First-principles data

| Compound | Symmetry | Functional | Remark | Enthalpy of mixing ΔH_mix from the I4/mcm end members SrTiO3 and BaTiO3 [meV per atom] |
|---|---|---|---|---|
| BaSrTi2O6 | Fm-3m | PBEsol | doubtful: the cell and its end members may not have kept one structure | 6.225 |